| formula | symmetry | system | functional | remark | result |
|---|---|---|---|---|---|
| ordered Sc0.5Al0.5N | R3m | Si_{N} defect (next to 3 Al and 1 Sc), 1/14 substitution | r2SCAN | - | net spin moment of the cell 1 μB; largest spin moment on one atom 0.219 μB |
| GeNiPtSi | P21/m | (010) slab, 3.5 Å thick | optB88-vdW | doubtful: it includes the strain energy of another functional's geometry | surface energy 1.29 J/m2 |
| Na3Sb | Cmcm | with -1.2% equibiaxial strain applied parallel to (11-20) | PBEsol | - | lattice constant a 5.333 Å; lattice constant b 9.077 Å; lattice constant c 9.317 Å |
| C3Ge2Si4Sn | P3m1 | Si_{Ge}[0] defect (3-fold site), 30-atom supercell | optB88-vdW | - | density of states within about 0.4 eV of the Fermi level 0.119 states/eV per atom |